First-principles data

## Fe$_5$MnN$_2$ [C2, #5]
r²SCAN results
magnetization M: 1.2 Bohr magnetons per atom

## CoMnSiTi [F$\bar{4}$3m, #216]
r²SCAN results
magnetization M: 0.0 Bohr magnetons per atom